Simulation summary

With r²SCAN, we obtain for RbKIn2P2O (I4mm) a density of 4.256 g/cm³, a mean distance to the nearest neighbour of 2.603 Å, a lattice constant a of 4.484 Å, a lattice constant c of 16.77 Å and a mean distance from the In site to its 2 nearest neighbours of 2.242 Å. With r2SCAN+SOC, we obtain for La2Au4Zn2AlGa (C222) (+5.4% shear strain between [100] and [010]) (remark: doubtful: the k-mesh, or the interpolation on it, may be too coarse) a density of states within about 0.2 eV of the Fermi level of 0.598 states/eV per atom. Calculations on ZnAl2SnN4 (Pm) (Pm atomic arrangement with 62% mixed pairs) with r²SCAN yield an energy relative to the Pm order with 46% unlike pairs of 0.274 meV/atom. Calculations on TaMnIr6 (P4/mmm) (120° spin spiral) with GGA-PBEsol (remark: doubtful) yield an energy relative to the parallel start of 62.04 meV per Mn atom. With PET-OMat-S (machine-learned potential), we obtain for Nb2Ni2GeSi (Pmc21) a volume of 14.0 Å³ per atom. Calculations on ScMnGe (Pnma) with HSE (remark: not the ground state) yield a formation energy of -0.65 eV per atom. With BEEF-vdW, we obtain for NiCo4Ge2 (R-3m) (+1.5% (0001) biaxial strain) a net magnetic moment of 0.30 μB per atom. With WC, we obtain for Cd2Pd6B (Fm-3m) a density of states within about 0.2 eV of the Fermi level of 0.331 states/eV per atom. Calculations on ScMnF5 (C2/c) with r²SCAN yield a formation energy of -3.64 eV per atom. Calculations on AlGaN2 (P3m1) (+2.4% uniaxial strain along [0001]) with SCAN yield a mean electron effective mass of 0.23 electron masses. Calculations on EuHg (R-3m) with PET-OMat-S (machine-learned potential) (remark: doubtful: it relaxed to a cell whose proportions differ from the given one's by over 8%) yield a transverse speed of sound in a polycrystal of 1.042 km/s and an elastic Debye temperature of 106.9 K. With rMS-RPBEl, we obtain for C15 PuAl2 (remark: not the ground state; doubtful: the average over energy may be far from the value at the Fermi level itself, and can even change the other way) a density of states within about 0.2 eV of the Fermi level of 2.001 states/eV per atom. Calculations on MgNi8 (I4/mmm) ((001)-layered antiferromagnetic order) with r²SCAN yield a net magnetic moment of 0.00 μB per atom. Calculations on Ti2MnPt2CoAl2 (C222) (chemically ordered, P-4m2) with HSE yield a calculated band gap of 0.00 eV. Calculations on SrIn (Cmcm) with r²SCAN yield a longitudinal speed of sound in a polycrystal of 3.373 km/s, a transverse speed of sound in a polycrystal of 1.996 km/s and an elastic Debye temperature of 200.8 K. With GGA-PBEsol, we obtain for Sc2MnAgC (P4/mmm) a net magnetic moment of 0.00 μB per atom.